Calculated properties

We ran r²SCAN on the ScBiSr₂O₆(001) surface [P2₁/c] (remark: with the H2O split) and found that its H₂O adsorption energy is -1.82 eV.

When the (0001) surface of BiAlO3 [R-3] is calculated with r²SCAN, the H₂O adsorption energy is -0.35 eV.